First-principles data

Calculations on Ni₂MgO₄ in Cmcm, orthorhombic with PBEsol+DMFT yield a largest lasting moment of a d shell in the paramagnet of 0.840 μB and a largest instantaneous moment of a d shell of 1.413 μB.